formula & space group & case & functional & formation energy [eV atom⁻¹] \\
\hline
Au2MnIn & Fm-3m & - & r²SCAN & -0.25 \\
orthorhombic ZrRh4Ir & #65 & - & r²SCAN & -0.47 \\
orthorhombic Be12Sb4O21 & #36 & - & r²SCAN & -2.44 \\
ZnBe4Te5 & C2 & - & r²SCAN+rVV10 & -0.47 \\
Ca5SiAs2 & Pnma & no spin & r²SCAN & -1.04 \\
tetragonal MgFeGa & #91 & - & r²SCAN & -0.12 \\
rhombohedral HfZr3C2 & #166 & NSP calculation & r²SCAN & -0.72 \\
triclinic Cu3MoO6 & #2 & - & r²SCAN & -1.20 \\
monoclinic AgIrS2 & #11 & - & r²SCAN & -0.39 \\
tetragonal Mg3W5Ag2 & #123 & - & r²SCAN & 0.61 \\
Sr5P2O2 & Ima2 & - & r²SCAN+rVV10 & -2.04 \\
Pt3AgO & P21/c & - & r²SCAN & -0.16 \\